Calculated properties

We ran r2SCAN with HSE06 band edges on a hafnium substitutional on zirconium in ferroelectric orthorhombic ZrO2 (remark: the carriers may be the host's own; a charge may not be stable; a further charge may be stable) and found that its max. stable charge state q is 2 e.

We ran r2SCAN with HSE06 band edges on an interstitial manganese atom in corundum (Al2O3) (remark: a lower state may be missing; a further charge may be stable) and found that its max. stable charge state q is 4 e and its lowest value of q among the stable charge states is 0.00 e.

When W on Ta's site in B-Ta2O5 (space group C2/c) is calculated with DD-RSH-CAM, the max. stable charge state q is 1 e.

We ran DD-RSH-CAM on Sn on Zn's site in wurtzite ZnO (space group P63mc) (remark: a further charge may be stable) and found that its max. stable charge state q is 2 e and its lowest value of q among the stable charge states is 0.00 e.

When a hydrogen substitutional on sulfur in 3R-MoS2 (space group R3m, No. 160) (at the 3a Wyckoff position with 3 Mo nearest neighbours, average distance 2.40 Å) is calculated with r2SCAN+rVV10 with HSE06 band edges (remark: this method missed its lab check), the max. stable charge state q is 1 e and the lowest value of q among the stable charge states is -1 e.

We ran DD-RSH-CAM on a tungsten substitutional on boron in c-BAs and found that its max. stable charge state q is 1 e and its lowest value of q among the stable charge states is -1 e.

We ran hybrid DFT (HSE06) on a bismuth substitutional on zinc in ZnInGaO4 (space group R3m, No. 160) (remark: a further charge may be stable) and found that its max. stable charge state q is 3 e and its lowest value of q among the stable charge states is 0.00 e.

When P on N's site in GaAl7N8 (space group Cm) (an ordered alloy, on the 2a site with 3 Al + 1 Ga neighbours at a mean 1.91 Å) is calculated with hybrid DFT (HSE06) (remark: a further charge may be stable), the max. stable charge state q is 6 e and the lowest value of q among the stable charge states is 0.00 e.

We ran r2SCAN with HSE06 band edges on Ge on As's site in zinc-blende GaAs (space group F-43m) (remark: this method missed its lab check) and found that its max. stable charge state q is 0.00 e and its lowest value of q among the stable charge states is -1 e.

When interstitial K in h-BN (space group P63/mmc) is calculated with r2SCAN+rVV10 with HSE06 band edges (remark: a lower state may be missing; a further charge may be stable), the max. stable charge state q is 1 e and the lowest value of q among the stable charge states is 0.00 e.

We ran hybrid DFT (HSE06) on a carbon substitutional on titanium in tausonite (SrTiO3) (remark: the carriers may be the host's own; a charge may not be stable) and found that its max. stable charge state q is 4 e.

We ran hybrid DFT (HSE06) on a selenium substitutional on arsenic in ZB InAs (remark: a further charge may be stable; this method missed its lab check) and found that its max. stable charge state q is 1 e and its lowest value of q among the stable charge states is 0.00 e.